Simulation summary

Calculations on an O atom (bonded to 1 In, 1 Ga and 1 Zn; 2.65 Å from the defect) at an O vacancy (charge 0; the missing O was bonded to 1 In and 2 Ga; nearest metals Ga at 1.5 Å, In at 1.7 Å, Ga at 2.5 Å, Zn at 3.3 Å and In at 3.4 Å) in low-density non-crystalline InGaZnO4 (mass density 5.53 g/cm³) with r2SCAN meta-GGA (remark: not checked against measurements; a learned potential made the glass; with the core hole its sign may differ) yield an initial-state contribution to the O 1s binding energy shift from the average over O atoms in the defect-free film of 0.00 eV and a defect-induced initial-state shift in the O 1s binding energy of the same atom of 0.14 eV.
With r2SCAN meta-GGA, we obtain for an O atom (bonded to 1 In, 1 Ga and 1 Zn; 2.63 Å from the defect) at an O vacancy holding two H (charge 0; as two H on metals; the missing O was bonded to 2 In, 1 Ga and 1 Zn; nearest metals Zn at 1.9 Å, Ga at 2.1 Å, In at 2.5 Å, In at 3.1 Å and In at 3.6 Å) in a-In–Ga–Zn–O with cation ratio In:Ga:Zn = 3:2:1 (remark: not checked against measurements; a learned potential made the glass; with the core hole its sign may differ) an initial-state contribution to the O 1s binding energy shift from the average over O atoms in the defect-free film of -0.19 eV and a defect-induced initial-state shift in the O 1s binding energy of the same atom of -0.07 eV.
With r2SCAN meta-GGA, we obtain for an O atom (bonded to 2 In, 1 Ga and 1 Zn; 2.86 Å from the defect) at interstitial H (charge +1; as a hydroxyl; nearest metals Ga at 2.4 Å, In at 2.5 Å, Zn at 2.6 Å, In at 2.6 Å and Zn at 3.0 Å) in a-In–Ga–Zn–O with cation ratio In:Ga:Zn = 2:1:1 (remark: not checked against measurements; a learned potential made the glass; without the cell's charged background, about 0.2 eV higher per unit of positive charge; with the core hole its sign may differ) an initial-state contribution to the O 1s binding energy shift from the average over O atoms in the defect-free film of 0.07 eV and a defect-induced initial-state shift in the O 1s binding energy of the same atom of 0.05 eV.
Calculations on an O atom (bonded to 4 In and 1 Zn; 3.76 Å from the defect) at interstitial H (charge -1; as a hydroxyl; nearest metals Zn at 2.3 Å, Zn at 2.4 Å, Ga at 2.5 Å, Ga at 2.6 Å and In at 2.6 Å) in a-In–Ga–Zn–O with cation ratio In:Ga:Zn = 3:1:1 with r2SCAN meta-GGA (remark: not checked against measurements; a learned potential made the glass; it may ionize in a larger cell; metals trap two of the electrons, and in HSE06 such forms are almost never as stable as charge +1; without the cell's charged background, about 0.2 eV higher per unit of positive charge; with the core hole its sign may differ) yield an initial-state contribution to the O 1s binding energy shift from the average over O atoms in the defect-free film of -0.44 eV and a defect-induced initial-state shift in the O 1s binding energy of the same atom of 0.13 eV.